First-principles data

| formula | space group | system | method | remark | E_surf [J/m^2] | lab value |
|---|---|---|---|---|---|---|
| TaVO5 | P21/m | (010) surface, 5.6 Å film | PET-OMat-S (machine-learned potential) | - | 0.51 | - |
| TaW₂Mo₂ | I4/mmm | (110) slab, 9.0 Å thick | SevenNet-0 (machine-learned potential) | - | 2.72 | - |
| Cs₃CoF₆ | Fm-3m | (110) slab, 6.8 Å thick | r²SCAN | not the ground state; doubtful: it includes the strain energy of another functional's geometry | 0.09 | - |
| CeCu₂Ge₂ | I4/mmm | (100) slab, 8.2 Å thick | GGA-PBEsol | - | 1.64 | - |
| CoCuGa3 | P3m1 | (11-20) surface, 8.2 Å film | SevenNet-0 (machine-learned potential) | - | 0.81 | - |
| InAgTe2 | P-421m | (100) surface, 3.7 Å film | PET-OMat-S (machine-learned potential) | - | 0.17 | - |
| ordered Sc₀.₈Al₀.₂N | C2/m | (110) slab, 8.8 Å thick | WC | doubtful: it includes the strain energy of another functional's geometry | 2.90 | - |
| bcc gold | - | (110) slab, 7.0 Å thick | MACE-MPA-0 (machine-learned potential) | - | 0.74 | Au (Fm-3m): mean surface energy = 1.4 J/m² (solid-vapor) |
| In3Ga2Sb5 | C2 | (100) surface, 15.1 Å film | GGA-PBE | doubtful: it includes the strain energy of another functional's geometry | 0.50 | - |
| β-AlGaO3 | C2/m | (100) surface, 17.7 Å film | PET-MAD-S 1.6+D3(BJ) (machine-learned potential) | - | 1.05 | - |
| CaSnO₃ (calcium stannate) | Pnma | (001) slab, 5.6 Å thick | DFT-LDA | doubtful: it includes the strain energy of another functional's geometry | 1.42 | - |
| Ruddlesden–Popper cesium tetrachlorocadmate | I4/mmm | (100) slab, 8.1 Å thick | PET-OMat-S (machine-learned potential) | - | 0.15 | - |
| wurtzite zinc selenide | - | (10-10) slab, 10.5 Å thick | GGA-PBEsol | doubtful: it includes the strain energy of another functional's geometry | 0.43 | ZnSe (F-43m): surface energy = 0.6 J/m² ((110) face, fracture energy, fracture experiments) |
| NbGe₂ (niobium digermanide) | I4/mmm | (001) slab, 12.7 Å thick | SevenNet-0 (machine-learned potential) | - | 0.70 | - |
| LiAlO2 | P41212 | (001) surface, 4.7 Å film | PET-OMat-S (machine-learned potential) | - | 1.57 | - |
| thortveitite-type In2Ge2O7 | C2/m | (110) surface, 10.5 Å film | GGA-PBEsol | - | 0.91 | - |
| ordered Ga₀.₅Al₀.₅Sb | Cm | (010) slab, 5.6 Å thick | GGA-PBE | - | 0.16 | - |
| Bi₂O₂Se (bismuth oxyselenide) | I4/mmm | (100) slab, 7.7 Å thick | PET-OMAD-S (machine-learned potential) | - | 0.58 | - |
| Sc2O3 | C2/m | (100) surface, 16.9 Å film | GGA-PBEsol | - | 1.05 | - |
| CsSrCl₃ (cesium strontium chloride) | Cmcm | (110) slab, 4.1 Å thick | MACE-MPA-0 (machine-learned potential) | - | 0.27 | - |
| Ti2CN | R-3m | (11-20) surface, 4.5 Å film | r²SCAN | - | 3.60 | - |
| NbS₂ (niobium disulfide) | P4₂/mnm | (001) slab, 8.2 Å thick | DFT-LDA | doubtful: it includes the strain energy of another functional's geometry | 1.09 | - |
| LaLuS₃ | P2₁/m | (100) slab, 6.9 Å thick | GGA-PBE | - | 0.60 | - |
| NaCl-type tin selenide | - | (110) slab, 4.2 Å thick | DFT-LDA | doubtful: it includes the strain energy of another functional's geometry | 0.31 | - |